DFT results

Compound; Space group; System; Functional; Remark; Smallest-magnitude principal ⁹Be hyperfine value [MHz]; ⁹Be hyperfine eigenvalue with the intermediate magnitude [MHz]; ⁹Be hyperfine tensor principal value of greatest absolute size [MHz]
wurtzite GaN; P63mc; Be on Ga's site next to a vacancy of Ga, charge -1, spin 3/2, about C1 symmetry, nucleus: Be with 4 N at 1.76 to 1.82 Å, part of the defect, 1.76 Å from the atom with the most spin; HSE06; -; 0.69; 1.70; 2.02
wurtzite aluminium nitride; -; Zn–Be defect pair (Zn_Al–Be_Al), charge +1, spin 3/2, about Cs symmetry, nucleus: Be with 3 N at 1.69 to 1.77 Å, part of the defect, 2.56 Å from the atom with the most spin; HSE06; "a lower, rearranged state exists; a state with opposed spins is lower; the ground state is unsure"; 0.97; 1.23; 2.19
diamond (carbon); -; vacancy–Be defect pair (V_C–Be_C), charge -1, spin 1/2, about Cs symmetry, nucleus: Be with 3 C at 1.74 to 1.81 Å, part of the defect, 2.31 Å from the atom with the most spin; HSE06; -; 4.11; 6.21; 7.77